Calculated properties

InLaBa₂O₅ [No. 36] by r²SCAN -> density-of-states mass of conduction electrons 0.44 m_0, N_c at 300 K 7.3e+18 per cm³, energy distance from the lowest conduction band to the next 0.86 eV, hole mass 4.3 m_0, DOS effective mass m*_DOS (holes) 8.2 m_0, valence-band effective DOS at 300 K 5.9e+20 per cm³
AlZnCa₆ [No. 139] by r²SCAN -> volume-normalized absorption cross section of a small nanosphere in water (400–700 nm) 51 μm²/μm³, volume-normalized absorption cross section of a small nanosphere in water (700–1350 nm) 5.1 μm²/μm³